1. MnSc2Mg (space group P4/mmm, No. 123), neutral Mg vacancy (V_Mg), periodic cell with 32 atoms: PBEsol+DMFT largest paramagnetic-state d-shell local moment at long times 1.247 μ_B, largest instantaneous d-electron local moment 2.247 μ_B
2. Al2Sc2La (space group P4/mbm, No. 127), (100) surface plane, 8.5 Å slab: PBEsol γ_surf 1.5 J/m^2
3. Mo13W2 (space group P-1, No. 2), (010) surface plane, 12.8 Å slab: PBEsol (remark: doubtful: a label or description may not fit the structure that was computed) electron work function 4.2 eV
4. BeHgMgS3 (space group P3m1, No. 156): HSE06@PBE calculated direct gap E_g,dir 2.258 eV
5. PtPd11Hf20 (space group I4/mmm, No. 139): SG4 density of states N(E) averaged over approximately E_F ± 0.4 eV 0.777 states/eV per atom
6. AlGa2InAs4 (space group C2, No. 5): r2SCAN+rVV10 hole effective mass m_h* harmonically averaged over directions 0.155 m₀, In3AlAs4–Ga3AlAs4 mixing energy (I-42m endmembers as reference) 7.526 meV per atom
7. 4H-SiC (space group P63mc), As substituting for Si (site 2 of 2), 1 in 16: MACE-MPA-0 (machine-learned potential) substitution energy E_sub 2.8 eV
8. K2NiF4-type potassium tetrafluorocobaltate(II), (001) surface plane, 6.5 Å slab: r²SCAN γ_surf 0.2 J/m^2
9. MgPbSSe (space group P-6m2), (11-20) surface, 6.0 Å film: PBEsol ionization potential (IP) 4.9 eV
10. Fe4RuV5 (space group P4/mmm, No. 123), (101) surface plane, 8.5 Å slab: r²SCAN (remark: doubtful: the cells may be in different spin or electronic states, so their differences needn't come from the stated change) magnetization M 0.7 μ_B/atom
11. Cu8WTi7 (space group Amm2, No. 38), neutral Ti vacancy (V_Ti) (site 5 of 5), 32-atom supercell, elemental reference states: HSE06 (remark: doubtful: it includes the strain energy of another functional's geometry) ΔE_f 2.7 eV
12. AlPt2Y3Mg3 (space group P31m, No. 157): r²SCAN density of states N(E) averaged over approximately E_F ± 0.4 eV 0.649 states/eV per atom
13. SnPd5Se2 (space group I4/mmm, No. 139), free-standing 2D crystal, 2 ML: HSEsol calculated band gap 0.0 eV
14. Na2KSb (space group Fm-3m, No. 225): MACE-MPA-0 (machine-learned potential) average volume per atom 29 Å3/atom
15. NiCoTiZrGe2 (space group Pm, No. 6): LDA (remark: doubtful: it includes the strain energy of another functional's geometry) formation energy from the elements -0.8 eV per atom
16. SnPbZn2K4 (space group Amm2, No. 38): EV93 electron band mass 0.60 m₀
17. Sn4Ga6PdCuCa6 (space group P-62m, No. 189): PET-MAD-S 1.6 (machine-learned potential) elastic Debye temperature θ_D 273.2 K
18. ZrMo2O8 (space group C2/c): MS0 (remark: doubtful: it includes the strain energy of another functional's geometry) formation energy from the elements -2.5 eV per atom
19. Ge4SSe2Te, free-standing 2D crystal: SG4 CBM depth below vacuum 3.3 eV
20. As14Au2Te19 (space group P1, No. 1), two dopants in close proximity: rVV10 calculated E_LUMO − E_HOMO 0.000 eV
21. CuPtZr4 (space group P4/mmm, No. 123), (110) surface plane, 9.3 Å slab: r²SCAN γ_surf 1.8 J/m^2
22. BiGaNi5 (space group P4/mmm, No. 123), substitutional Sn impurity at the Bi site (Sn_Bi), 1-in-4 replacement: r²SCAN density of states N(E) averaged over approximately E_F ± 0.4 eV 0.708 states/eV per atom
23. Ti2HfMg3N6 (space group C2/m, No. 12), (010) surface plane, 13.8 Å slab: r²SCAN γ_surf 2.6 J/m^2
24. Hf4InTe8 (space group R-3m): optB88-vdW density of states N(E) averaged over approximately E_F ± 0.4 eV 0.347 states/eV per atom
25. AlGaZn2Ca (space group I-4m2, No. 119), (100) surface plane, 4.1 Å slab: r²SCAN γ_surf 1.1 J/m^2
26. Zr2SeS (space group Pc): SevenNet-0+D3(BJ) (machine-learned potential) formation energy from the elements -1.4 eV per atom
27. CoBaSi2 (space group Pmmn, No. 59), (100) surface plane, 5.8 Å slab: HSE06 density of states N(E) averaged over approximately E_F ± 0.2 eV 0.479 states/eV per atom
28. GaSBr (space group Pmn21): HISS+SOC calculated direct gap E_g,dir 3.879 eV
29. GaInSrS4 (space group I222, No. 23): PBEsol+D3(BJ) average volume per atom 23 Å3/atom
30. In6Se3S5 (space group R3m, No. 160), substitutional Al impurity at the In site (Al_In) (next to 4 S), 1-in-12 replacement: HSE06 density of states N(E) averaged over approximately E_F ± 0.4 eV 0.185 states/eV per atom
31. Zn5Pd6Y (space group Cmmm, No. 65), (010) surface plane, 12.3 Å slab: PBEsol electron work function 4.5 eV
32. Cd2Mg2S3Te (space group P3m1, No. 156), (11-20) surface plane, 8.4 Å slab: vdW-DF2 CBM depth below vacuum 4.2 eV